Computed values

* Sn2AgZnSr (I-4m2, #119): PBEsol (remark: without LO-TO splitting) highest-frequency Γ mode without LO–TO splitting 179 cm^-1
* Ag2LaGeSi (I4mm, #107), (001) in-plane biaxial strain of +1.2%: PBEsol DOS within ~0.2 eV of E_F 0.270 states/eV per atom, strain energy 2.723 meV atom⁻¹, avg. in-plane stress (+ = tension) 1.716 GPa